Simulation summary

compound & symmetry & case & functional & calculated smallest direct gap [eV] & expt. \\
\hline
cubic perovskite ZrSrO$_{3}$ & - & - & PBEsol & 3.562 & - \\
TiSiO4 & P21/c & on the lattice of SnSiO4 & PBEsol & 1.377 & - \\
CsCl & #225 & using the RbCl cell parameters & HSE06@PBE & 6.370 & unstrained CsCl (CsCl type, Pm-3m): band gap 8.3 eV (mostly low-temperature values) \\
CdSeO3 & Pnma & - & HSE06@PBE & 4.735 & - \\